Calculated properties

| formula | space group | theory | remark | enthalpy of mixing ΔH$_{mix}$ from the F-43m end members AlP and GaP [meV/atom] |
|---|---|---|---|---|
| AlGaP2 | P-4m2 | hybrid DFT (HSE06) | doubtful: it includes the strain energy of another functional's geometry | 2.425 |
| Al1 Ga3 P4 | P-43m | hybrid DFT (HSE06) | doubtful: it includes the strain energy of another functional's geometry | 1.834 |